Calculated properties

Sc₃AlN₄ (Cmmm), (001) biaxial strain, ε = -1% / GGA-PBEsol / cell volume per atom 10.3 A^3/atom